Calculated properties

When HfN6Nb5 (space group C2/m) (uniaxial [100] strain of -3.6%, laterally clamped) is calculated with LDA, the DOS within ~0.4 eV of E_F is 0.335 states/eV per atom, the E_strained − E_unstrained is 25.33 meV/atom and the uniaxial stress (tension positive) is -21.53 GPa. We ran WC on Fe5MnNi6 (space group P4/mmm) and found that its DOS within ~0.4 eV of E_F is 0.969 states/eV per atom, its DOS spin polarization near E_F is -1.07 % and its maximum local spin moment is 2.489 Bohr magnetons. When ordered Zr0.5Ti0.5CrFe (space group Amm2) (-3% (010) biaxial strain, out-of-plane dimension fixed) is calculated with PBE, the DOS within ~0.4 eV of E_F is 1.076 states/eV per atom, the DOS spin polarization near E_F is -2.04 %, the maximum local spin moment is 0.869 Bohr magnetons, the E_strained − E_unstrained is 32.79 meV/atom and the ⟨σ_∥⟩ (tension positive) is -13.41 GPa. We ran PBE on ordered W0.125Mo0.875N (space group Cm) (+1.5% biaxial strain parallel to (010)) and found that its DOS within ~0.4 eV of E_F is 0.435 states/eV per atom, its E_strained − E_unstrained is 9.780 meV/atom and its ⟨σ_∥⟩ (tension positive) is 10.18 GPa. When Ta2Si2CGe3 (space group Cmm2) (at 4 GPa) is calculated with PBE, the DOS within ~0.4 eV of E_F is 0.407 states/eV per atom. We ran PBE+D3(BJ) on ordered TaWSe3.5Te0.5 (space group P1) (+0.8% uniaxial strain parallel to [001]) (remark: doubtful: it relaxed to a cell whose proportions differ from the given one's by over 8%) and found that its DOS within ~0.4 eV of E_F is 0.500 states/eV per atom, its E_strained − E_unstrained is 0.470 meV/atom and its uniaxial stress (tension positive) is 0.967 GPa. We ran PBEsol on C7Hf2Ta3V2 (space group R3m) (-1.2% biaxial strain parallel to (0001)) and found that its DOS within ~0.4 eV of E_F is 0.345 states/eV per atom, its E_strained − E_unstrained is 5.815 meV/atom and its ⟨σ_∥⟩ (tension positive) is -7.191 GPa. We ran r²SCAN+rVV10 on ordered Hf0.2Ti0.8Se2 (space group P-3m1) (6 GPa) and found that its DOS within ~0.4 eV of E_F is 0.243 states/eV per atom. When Hf2ZrCN2 (space group C2) (Imm2 order) is calculated with PBE, the DOS within ~0.4 eV of E_F is 0.261 states/eV per atom and the configurational energy (C2 ordering taken as zero) is 0.444 meV/atom. We ran PBE on Sc5Si3 (space group P6_3/mcm) (lattice fixed to that of Sc5Ge3) and found that its DOS within ~0.4 eV of E_F is 0.723 states/eV per atom. We ran PBEsol on V5B2Si (space group I4/mcm) and found that its DOS within ~0.4 eV of E_F is 0.472 states/eV per atom. We ran PBEsol on C2SiTi3 MAX phase and found that its DOS within ~0.4 eV of E_F is 0.305 states/eV per atom. We ran PBEsol+D3(BJ) on Al4As4BiIn2P (space group P3m1) and found that its DOS within ~0.4 eV of E_F is 0.152 states/eV per atom. We ran r²SCAN+SOC on BrPRu2S2 (space group P2_1) (+2.25% biaxial strain parallel to (001)) (remark: doubtful: the average over energy may be far from the value at the Fermi level itself, and can even change the other way) and found that its DOS within ~0.4 eV of E_F is 0.186 states/eV per atom. When theta-CFe3 (+2% uniaxial strain parallel to [001]) is calculated with r²SCAN, the DOS within ~0.4 eV of E_F is 0.628 states/eV per atom, the DOS spin polarization near E_F is -46.81 % and the maximum local spin moment is 2.428 Bohr magnetons. We ran PBE+D3(BJ) on Sb2PI (space group P3m1) (at 3 GPa) and found that its DOS within ~0.4 eV of E_F is 0.403 states/eV per atom. We ran PBE on Co3NiSi8 (space group Pmmm) (+3% uniaxial strain along [100]) and found that its DOS within ~0.4 eV of E_F is 0.284 states/eV per atom, its E_strained − E_unstrained is 6.956 meV/atom and its uniaxial stress (tension positive) is 6.123 GPa. We ran PBE on NbO4Zr (space group P2_1) (remark: doubtful) and found that its DOS within ~0.4 eV of E_F is 0.397 states/eV per atom. When Co6Ge2MgSi4 (space group P3m1) (+1% biaxial strain parallel to (0001)) is calculated with BLYP, the DOS within ~0.4 eV of E_F is 0.485 states/eV per atom. When CoNi3Si4 (space group Pmc21) (+2.4% biaxial strain in the (001) plane, other dimensions held) is calculated with PBEsol, the DOS within ~0.4 eV of E_F is 0.318 states/eV per atom, the E_strained − E_unstrained is 16.51 meV/atom and the ⟨σ_∥⟩ (tension positive) is 8.778 GPa. We ran LDA on B4CoLu2Ru5 (space group Cmmm) and found that its DOS within ~0.4 eV of E_F is 0.648 states/eV per atom. We ran LDA on HfMoN2 (space group P-3m1) (P-3m1 chemical order, 25% hetero-pairs) and found that its DOS within ~0.4 eV of E_F is 0.393 states/eV per atom. When NbSe8W3 (space group Imm2) (-1.5% uniaxial strain parallel to [001]) is calculated with GFN1-xTB (tight binding), the DOS within ~0.4 eV of E_F is 0.310 states/eV per atom, the E_strained − E_unstrained is 2.054 meV/atom and the uniaxial stress (tension positive) is -2.348 GPa. We ran r²SCAN on FeMnNi2 (space group Pmmm) and found that its DOS within ~0.4 eV of E_F is 0.570 states/eV per atom and its maximum local spin moment is 3.467 Bohr magnetons.